{"compound": "Hg2SiTe4", "space_group": "C2", "method": "PET-MAD-S 1.6 (machine-learned potential)", "volume [Å³/atom]": 33}
{"compound": "lead tin zinc sulfide (Pb2SnZnS4)", "space_group": "Pm", "method": "WC", "calculated band gap [eV]": 1.3}
{"compound": "Mn6GaSn", "space_group": "P4/mmm", "method": "DFT (PBEsol)", "remark": "not the ground state; doubtful: the cells may be in different spin or electronic states, so their differences needn't come from the stated change", "magnetic moment [μB/atom]": 1.0}
{"compound": "intermetallic Ni3CuSn3", "space_group": "Cm", "method": "MACE-MPA-0 (machine-learned potential)", "volume [Å³/atom]": 17}
{"compound": "barium strontium zirconium oxide (BaSrZr2O6)", "space_group": "P4/mmm", "method": "WC", "calculated band gap [eV]": 3.2}
{"compound": "ordered HfGa0.5Al1.5", "space_group": "R-3m", "method": "DFT (PBEsol)", "remark": "doubtful", "density of states within about 0.2 eV of the Fermi level [states/eV per atom]": 0.317}
{"compound": "intermetallic ReNi4", "space_group": "I4/m", "method": "HSE06 hybrid DFT", "formation energy [eV/atom]": 0.1}
{"compound": "iron boride (Fe3B2)", "space_group": "P4/mbm", "method": "PET-OMat-S (machine-learned potential)", "shear modulus (Hill average) [GPa]": 115.2, "Young's modulus (Hill average) [GPa]": 294.1, "elastic constant C11 [GPa]": 356.2, "elastic constant C12 [GPa]": 141.4, "elastic constant C13 [GPa]": 175.6, "elastic constant C33 [GPa]": 285.1}